MgCdZn₂Se₄ (R3m, #160) (at the lattice parameters of MgCdZn₂S₄) was studied in DFT-PBEsol (remark: without LO-TO splitting), where its ω_max(Γ) equals 373 cm-1. Within MGGAC, In₂Al₃AsBi₄ (R3m, #160) is found to have a mean density of states in a window of roughly ±0.2 eV centred on E_F of 0.034 states/eV per atom.